Simulation summary

We ran r2SCAN+rVV10 on bis(ethylcyclopentadienyl)ruthenium adsorbed on methylated a-SiO₂ representing SiOCH, with surface densities of 2.8 nm⁻² for Si-CH₃ and 1.4 nm⁻² for OH (lateral cell area: 1.45 nm²) (remark: one patch of a glass that a learned potential made; the slab may have a lower form) and found that its shortest adsorbate–surface C–H distance (C of the adsorbate, H of the surface) is 2.10 Å and its Bader charge of the adsorbate is 0.03 e.